When the (1 1 0) facet of germanium (Ge) in P4₂/mnm, no. 136 (hydrogen-terminated film, 9.2 Å thick) is calculated with DFT-HSE06, the z_max − z_min of the non-H nuclei in the slab is 7.803 Å and the shortest distance between non-H atoms is 2.443 Å. We ran DFT-HSE06 on the (001) surface of GeSi2 in I41/amd (12.4 Å film, hydrogen-capped) and found that its z_max − z_min of the non-H nuclei in the slab is 10.98 Å and its shortest distance between non-H atoms is 2.361 Å. We ran DFT-r2SCAN on a (101̄0)-oriented ordered Sn₀.₅Ge₀.₅ surface in P6₃mc, no. 186 (hydrogen-terminated film, 3.7 Å thick) and found that its z_max − z_min of the non-H nuclei in the slab is 2.468 Å and its shortest distance between non-H atoms is 2.616 Å. When a (1 1 0)-oriented BC8 silicon surface (hydrogen-terminated film, 7.0 Å thick) is calculated with DFT-PBEsol, the z_max − z_min of the non-H nuclei in the slab is 6.769 Å and the shortest distance between non-H atoms is 2.308 Å.